Calculated properties

compound  symmetry  system  theory  density of states within about 0.4 eV of the Fermi level [states/eV per atom]
C2MoNb2Ta  P3m1  Si_C center (next to 6 Nb), 1 of 8 replaced  AM05  0.435
Ti4Co7Ge6  Im-3m  Si substituting for Co (6-fold site), 1 in 14  PBEsol  0.883